We ran r2SCAN on V2W4O17 in P-1 and found that its ρ_calc is 5.16 g/cm3 and its E_coh is 6.22 eV/atom.